Si(100)-(2×1) fully covered by NH$_{2}$–Si–Si–H dimers, all oriented the same way within the row, etch step (*Si)2(*SiH)Si(NH2) + H2O(g) + H2O(g) → (*Si)2(*SiH)Si(OH) + H2O(g) + NH3(g) (H2O replacing NH2, with a second H2O as the proton's relay), A$_{cell}$ = 1.18 nm² / HSE06-D3(BJ)//r2SCAN+rVV10 with a ωB97M-V cluster correction (remark: r2SCAN+rVV10 missed its lab check on barriers) / energy barrier from the adsorbed reactants to the transition state 1.10 eV / TS energy relative to isolated reactants 0.02 eV / reverse activation energy relative to the adsorbed products 1.07 eV
cation–anion codoped Pca2₁ ZrO$_{2}$ (Sc on 12.5% of cation sites, F on 6.25% of anion sites), fully relaxed Zr$_{28}$Sc$_{4}$O$_{60}$F$_{4}$ supercell, one special quasi-random structure / PBEsol (remark: not checked against measurements) / B$_{H}$ 199 GPa / modulus of rigidity (Hill average) 98 GPa
amorphous Ga2O3, O atom (bonded to 3 Ga; 2.54 Å from the defect) at interstitial H (charge -1; as a hydroxyl; nearest metals Ga at 2.4 Å, Ga at 2.4 Å, Ga at 2.8 Å, Ga at 3.2 Å and Ga at 3.4 Å) / HSE06 on r2SCAN geometries (remark: such values missed their lab check; a learned potential made the glass; metals trap two of the electrons, and in HSE06 such forms are almost never as stable as charge +1; includes a lasting rearrangement of the glass) / ¹⁷O C_Q 5.40 MHz
C (Fd-3m), Cu on C's site, charge 0, spin 3/2, about Td symmetry, nucleus: Cu with 4 C at 1.79 Å, part of the defect and with the most spin / r2SCAN on HSE06 geometries / N↑ − N↓ in the atom's Voronoi cell 0.715 electrons
hydroxylated α-Al$_{2}$O$_{3}$(0001) surface with 15.3 bridging OH groups per nm², Cl atom (in AlClHO; bonded to Al; accepting an H bond from O) of the adsorbed product of the step O-AlCl2* + H2O → O-AlCl(OH)* + HCl (earlier: AlCl3 monomer binds at O-H and loses Cl as HCl), surface concentration Γ = 0.73 nm⁻² / r2SCAN on r2SCAN+rVV10 geometries (remark: the product may have lower forms) / ground-state Bader charge of Cl -0.83 e / net Bader charge of the core-ionized chlorine atom, core-hole charge included 0.00 e / adsorbate Bader electron gain in the core-hole state (overstates charge transfer) 0.14
B$_{2}$H$_{6}$ on H-precovered Ru(0001) at one monolayer, H in fcc hollows, molecularly adsorbed at 0.99 per nm² / r2SCAN+rVV10 (remark: not checked against measurements) / energy of adsorption, negative when adsorption is favorable -0.25 eV
gaseous Pd(allyl)(OH), name: (allyl)(hydroxo)palladium / B2GP-PLYP-D3(BJ)//ωB97X-D3(BJ) (remark: not checked against measurements) / vertical ionization energy 8.72 eV / AIE 8.41 eV / E(neutral) − E(anion) with both at the neutral equilibrium geometry 0.36 eV / electron affinity (adiabatic) 0.78 eV / anion vertical detachment energy 1.08 eV
low-density amorphous InGaZnO$_{4}$ (4.75 g/cm³), In atom (bonded to 5 O at 2.06 to 2.37 Å), no defects, quench #6 / r2SCAN (remark: such values missed their lab check, which had only other elements; a learned potential made the glass) / C_Q(¹¹⁵In) -171 MHz / EFG asymmetry parameter η 0.85
amorphous oxide with a metal composition of In:Ga:Zn = 1:1:4, O atom (neighbours Ga at 1.82 Å (which has 4 O), Zn at 1.92 Å (4 O), In at 2.19 Å (6 O)), pristine structure from quench run 2, 1 eV line broadening, absolute energy scale set by the measured peak of ZnO / r2SCAN with half a core hole (remark: not checked against measurements; a learned potential made the glass) / absolute height of the 1st of 3 peaks in the oxygen K-edge absorption spectrum 1.04 Mb / maximum cross-section σ$_{max}$ of O K-edge absorption peak 2 of 3 1.03 Mb / σ$_{peak}$ (O K-edge XAS, peak 3 of 3) 0.95 Mb
NO on unpassivated InP(110), molecularly adsorbed at 0.68 per nm² / r2SCAN+rVV10 (remark: a bond of the surface opens) / length of the shortest adsorbate-to-surface N-In bond 2.30 angstrom / length of the shortest adsorbate-to-surface O-In bond 2.13 angstrom / length of the shortest adsorbate-to-surface N-P bond 1.70 angstrom / maximum change in N–O bond length upon adsorption 0.256 angstrom
the reactant complex of the gas-phase abstraction Ir(EtCp)(chd) + CH3 → Ir(cyclo[C(CH2CH2)CHCHCHCH])(chd) + CH4, doublet; chd: 1,3-cyclohexadiene / r2SCAN-D4//ωB97X-D3(BJ) (remark: not checked against measurements) / enthalpy relative to the separated reactants at 298 K -3.9 kJ/mol
Mo-rich antiphase boundary on (0 0 1) with displacement vector 1/3[0 0 -1] in C11b MoSi2 / r2SCAN / largest interstitial site radius, center to nearest nucleus 1.81 angstrom
AlN (#186), ordered alloy with Si substituting for 1 of 8 Al atoms, wurtzite, charge-neutral Al$_{7}$SiN$_{8}$ supercell, space group P3m1 / RPBE / average lattice constant a (per host unit cell) 3.137 angstrom / mean cell parameter c, normalised to the host cell 5.065 angstrom
freestanding InSe monolayer with one In vacancy / HSE06 / stable charge state at midgap Fermi level -1 e / maximum stable defect charge q$_{max}$ 1 e / minimum stable defect charge q$_{min}$ -1 e
SiH$_{3}$⁻ + Rh DEA channel of gaseous Rh(SiH$_{3}$) / CCSD(T)//ωB97X-D3(BJ) (remark: not checked against measurements; a ground state's spin is unsure; an atom's spin-orbit lowering may be too small) / reaction threshold energy from thermochemistry at 0 K 1.47 eV
aqueous reaction SiF$_{3}$-NHSiH$_{3}$ + H$_{2}$F$_{3}$⁻ (Si–N scission, SiN_x cluster model), explicit solvation by 3 further H2O, 1 mol dm⁻³ etchant, by an associative mechanism / LC-ωPBE-D3(BJ)/SMD//B3LYP-D4 (remark: this method missed its lab check) / Gibbs energy change ΔG for forming the prereaction complex from the separated reactants at 25 °C 26.4 kJ/mol / G$_{rel}$ of the Si–F bond-forming, H-transfer transition state TS1 (25 °C, zero at separated reactants) 33.3 kJ/mol / Gibbs free energy at 25 °C of adduct intermediate Int1 referenced to the infinitely separated reactants -16.2 kJ/mol / free energy of the hydrogen-transfer transition state TS2 with respect to the isolated reactants at 25 °C -1.2 kJ/mol / relative Gibbs energy of the adduct INT2 (25 °C, separated reactants as zero) -18.4 kJ/mol / ΔG(TS3, Si–O formation) vs. separated reactants at 25 °C -9.1 kJ/mol
gas-phase reaction [Al(SiMe3)3]2 → 2 Al(SiMe3)3 / a collision-limit estimate on ωB97M(2)//PBE0-D3(BJ) (remark: not checked against measurements; at the collision or kT/h limit) / log₁₀ of the upper-bound high-pressure-limit rate coefficient in s⁻¹ at 300 °C 13.1
HfO$_{2}$:Al (Pca2₁, Al on 6.25% of cation sites, 1.56% of O sites vacant for charge balance), dopants filling adjacent (010) cation planes in turn, crossing pathway (O through the cation planes, via Pbcm), uniform ferroelectric switching in a Hf$_{30}$Al$_{2}$O$_{63}$ supercell at zero stress / HSE06 on r2SCAN+rVV10 geometries (remark: not checked against measurements) / ferroelectric switching barrier 202.6 meV per formula unit
gas-phase reaction Y(allyl)3 → Y(allyl)2 + allyl / ωB97M-V//PBE0-D3(BJ) (remark: not checked against measurements) / bond dissociation enthalpy, ΔH_298 315.0 kJ/mol / Gibbs free energy of reaction at 298 K and 1 bar 258 kJ/mol / Gibbs free energy of reaction at 500 K and 1 bar 217 kJ/mol / Gibbs free energy of reaction at 700 K and 1 bar 178 kJ/mol
(101) face of alpha-cristobalite SiO$_{2}$ carrying 4.9 hydroxyls per square nanometre as single silanols, C atom (in C6H15HfN2; bonded to 2 H, N and C) of the adsorbed product of the step O-Hf(NEtMe)3* → O-Hf(NEtMe)(NMeCHMe)* + HNEtMe (earlier: Hf(NEtMe)4 binds at O-H and loses NEtMe as HNEtMe), surface concentration Γ = 0.61 nm⁻² / HSE06 ΔSCF on r2SCAN+rVV10 geometries (remark: its lab check passed, but had no case like this; the product may have lower forms) / BE(C 1s) relative to E$_{vac}$ of the surface prior to adsorption (single-line experimental calibration) 290.83 eV
bixbyite In$_{2}$O$_{3}$ (#206), Zr on the In site, In(C2) site, q = +1, without phonon-carrier scattering, n$_{def}$ = 1e20 cm⁻³ / HSE06 (partly with r2SCAN force constants) + T-matrix and Boltzmann transport (remark: the same calculation in r2SCAN missed its lab check on dopants that give free carriers; the defect's scattering is probably a little low) / LTC at 300 K with a 20 nm boundary MFP 3.70 W m⁻¹ K⁻¹ / LTC at 300 K with a 100 nm boundary MFP 6.11 W m⁻¹ K⁻¹ / LTC at 300 K with a 1000 nm boundary MFP 10.1 W m⁻¹ K⁻¹
polar orthorhombic HfO$_{2}$ (#29), complex formed by Al on the Hf site and an O-site vacancy, most stable configuration of each charge state / HSE06 (remark: not checked against measurements) / V$_{rel}$ (q = 0) -7.0 Å3
amorphous In-Ga-Zn oxide (In:Ga:Zn = 4:1:1), Ga atom (neighbours O at 1.81, 1.83, 1.85 and 2.00 Å; nearest metal Ga at 2.83 Å; 2.19 Å from the defect) at an O vacancy (charge +2; the missing O was bonded to 2 In and 1 Ga; nearest metals In at 2.1 Å, In at 2.2 Å, Ga at 2.2 Å, In at 3.2 Å and In at 3.9 Å) / LAK on r2SCAN geometries (remark: such values missed their lab check; a learned potential made the glass) / C_Q(⁷¹Ga) 31.1 MHz / EFG asymmetry parameter η 0.50
3-atom antimony cluster on the (111) surface of copper, lowest-energy structure found, unreacted with the surface / RPBE (remark: the same calculation in r2SCAN+rVV10 missed its lab check) / cluster binding energy per atom vs. separated adatoms on the surface (positive = bound) 0.25 eV / detachment energy of one atom to an isolated adatom 0.48 eV / E$_{b}$/n relative to isolated gas-phase atoms (positive = bound) 2.84 eV
beryllium- and silicon-codoped wurtzite AlN, with 16.7% and 16.7% of cation sites occupied, respectively, zero stress, one Al$_{32}$Be$_{8}$Si$_{8}$N$_{48}$ special quasirandom structure (SQS), single-domain / r2SCAN+rVV10 (remark: this method missed its lab check) / d$_{33}$ 4.1 pm/V / d$_{31}$ -1.5 pm/V / d$_{15}$ -1.5 pm/V / effective thin-film piezoelectric constant d33,f, clamped in plane, along c 3.26 pm/V
amorphous oxide with a metal composition of In:Ga:Zn = 5:1:6, O atom (bonded to 2 In and 1 Zn; 2.76 Å from the defect) at an O vacancy holding one H (charge -1; as H on metal; the missing O was bonded to 3 In; nearest metals In at 1.9 Å, In at 2.2 Å, In at 2.4 Å, In at 2.5 Å and Ga at 3.6 Å) / LAK on r2SCAN geometries (remark: such values missed their lab check; a learned potential made the glass; it may ionize in a larger cell; metals trap two of the electrons, and in HSE06 such forms are almost never as stable as charge +1; includes a lasting rearrangement of the glass) / ¹⁷O C_Q 4.82 MHz
Si$_{0.5}$Ge$_{0.5}$(100)-(2×1) slab with every dimer atom bonded to a single F, etch step F2(g) → F (on a further Si) + F (on its neighbour Ge and a further Si), with the surface's Ge-Si parted (the first reaction of F2 near the Ge-Ge back bond of (*Ge)GeF3; once the site has reacted with 2 F2), 1.22 nm² slab cell / r2SCAN+rVV10 (remark: one random arrangement of the alloy; the saddle may be that of another motion) / zero-point correction to the activation barrier from the adsorbed state -0.01 eV / zero-point contribution to the energy of the transition state above the separated reactants 0.02 eV
gas-phase reaction GaMe3(PMe3) → GaMe3 + PMe3 / a collision-limit estimate on PBE0-D3(BJ) (remark: not checked against measurements) / log₁₀ of the upper-bound high-pressure-limit rate coefficient in s⁻¹ at 200 °C 9.3 / log₁₀ of the upper-bound high-pressure-limit rate coefficient in s⁻¹ at 300 °C 10.8 / log₁₀ of the upper-bound high-pressure-limit rate coefficient in s⁻¹ at 400 °C 11.8
bare W(110) slab, reaction MoCl5 → MoCl4* + Cl* at a full inhibitor layer of 1-hexene (bound by BuCHCH2 → C6H11* + ½ H2; 3.4 per nm²), 10 Pa gas pressure, 1.48 nm² cell / transition-state theory on optB88-vdW//r2SCAN+rVV10 (remark: not checked against measurements; from a constrained structure, not a true saddle; other bonds change too; the adsorbed precursor is ionized, so this holds only at about one per cell; the inhibitors move aside, over an unknown barrier; the rate leaves out the wait in a deeper state, so may be far too fast; the top may be a constrained point on the way into the layer; with estimated vibrations) / log10 of net reaction events per site per second at 250 °C, disregarding competing reactions 3.2 / log10 of net reaction events per site per second at 400 °C, disregarding competing reactions 4.1 / log10 of net reaction events per site per second at 550 °C, disregarding competing reactions 4.0
the gas-phase dissociative electron attachment e⁻ + CH2BrI → CHBrI + H⁻ / r2SCAN-D4//ωB97X-D3(BJ) (remark: not checked against measurements) / reaction threshold energy from thermochemistry at 0 K 3.19 eV
bcc Mo(110) / C11b MoSi2(110) junction, written bottom/top, 10:4 surface unit cells matched, mismatch strain up to 0.7%, each crystal twisted by 4° from the previous one (close-packed rows) / r2SCAN + Landauer transport (remark: this method missed its lab check on sharp joins of pure metals; an idealized interface; sensitive to the cell, as the crystal has few channels) / AR 9.38 fΩ m² / mean electron reflectivity seen from the lower Mo 93.9 % / R̄ (incident from the upper MoSi$_{2}$) 37.7 % / conductance per area from the Landauer formula 0.07016 ×10¹⁵ S/m²
dangling bond on a Ge atom back-bonded to three Ge atoms, with F added, near the interface between Al$_{2}$O$_{3}$ and Ge(001), 0.5 Å from the bottom Al$_{2}$O$_{3}$/Ge(001) interface (interface 2), on the Ge side / HISS (remark: one site in one model; the site was built around H, so may be tight; a lower structure may be missing; the defect moves or rebonds away from this site; not checked against measurements) / energy released on binding a free F atom, with the defect in charge state 0 both before and after 4.22 eV / energy gained on binding a free fluorine atom when the Fermi level lies at the valence band maximum of germanium 4.22 eV / dissociation energy to release a free F atom with the Fermi level at midgap of Ge (positive if bound) 4.12 eV / F detachment energy to a free atom (electron chemical potential at the Ge conduction band bottom, positive if bound) 3.65 eV